Simulation summary

monoclinic Hg2Zn2Se3Te in Cm, no. 8, +1.2% isotropic strain within the (001) plane
functional: Stillinger-Weber (force field)
E_strain: 2.037 meV/atom
mean in-plane stress (negative in compression): 1.003 GPa

Rb2PbCd2Se4 in C2/m, +3% uniaxial strain along [010]
functional: PET-OMat-S+D3(BJ) (machine-learned potential)
E_strain: 3.490 meV/atom
applied uniaxial stress (σ > 0 for tension): 1.205 GPa

orthorhombic Al4P2AsSb in Amm2, no. 38, +1.5% isotropic strain within the (001) plane
functional: N12
E_strain: 3.529 meV/atom
mean in-plane stress (negative in compression): 1.704 GPa

β-cristobalite-type GeO2 in I-42d, +3% biaxial strain in the (001) plane, other dimensions held
functional: r2SCAN
E_strain: 3.622 meV/atom
mean in-plane stress (negative in compression): 1.580 GPa

hexagonal TiPdGe in P-62m, no. 189, under uniaxial strain of -1% in the [11-20] direction
functional: PET-OMat-S (machine-learned potential)
E_strain: 0.650 meV/atom
applied uniaxial stress (σ > 0 for tension): -1.250 GPa

GaAl3N3P in Cm, +1.5% biaxial strain in the (010) plane
functional: PET-MAD-S 1.6 (machine-learned potential)
E_strain: 5.505 meV/atom
mean in-plane stress (negative in compression): 4.521 GPa

orthorhombic RbCa2Cl5 in Immm, no. 71, under +1.2% shear between [010] and [100]
functional: LDA
E_strain: 0.104 meV/atom
shear stress τ: 0.112 GPa

Li2BaTiO4 in I-42m, -0.75% uniaxial strain along [001]
functional: rigid-ion Morse (force field)
E_strain: 0.217 meV/atom
applied uniaxial stress (σ > 0 for tension): -0.696 GPa

monoclinic Pb4SSe2Te in P2/m, no. 10, +0.8% isotropic strain within the (001) plane
functional: PBEsol
E_strain: 0.711 meV/atom
mean in-plane stress (negative in compression): 0.504 GPa

monoclinic TaNbAs4 in Cm, no. 8, under uniaxial strain of -1.5% in the [001] direction
functional: r2SCAN
E_strain: 3.252 meV/atom
applied uniaxial stress (σ > 0 for tension): -3.869 GPa

monoclinic HfZrS4 in C2/m, no. 12, -4.5% strain along [010], no Poisson relaxation
functional: LDA
E_strain: 22.20 meV/atom
applied uniaxial stress (σ > 0 for tension): -7.630 GPa

beta-cristobalite silica in I-42d, no. 122, +3% isotropic strain within the (100) plane
functional: r2SCAN
E_strain: 7.702 meV/atom
mean in-plane stress (negative in compression): 3.018 GPa

tetragonal SrRuP in P4/nmm, no. 129, -1.6% isotropic strain within the (001) plane
functional: SevenNet-0 (machine-learned potential)
E_strain: 7.277 meV/atom
mean in-plane stress (negative in compression): -2.938 GPa

trigonal RbPbTlBr6 in P312, no. 149, +1.5% isotropic strain within the (11-20) plane
functional: PBEsol+D3
remark: doubtful: it relaxed to a cell whose proportions differ from the given one's by over 8%
E_strain: 0.210 meV/atom
mean in-plane stress (negative in compression): 0.083 GPa

chalcopyrite copper aluminum diselenide, under uniaxial strain of +2.25% in the [110] direction
functional: PBEsol
E_strain: 2.635 meV/atom
applied uniaxial stress (σ > 0 for tension): 1.764 GPa

Ga2AlN2P in Imm2, +2.4% biaxial strain in the (001) plane, other dimensions held
functional: PBEsol
E_strain: 13.70 meV/atom
mean in-plane stress (negative in compression): 6.797 GPa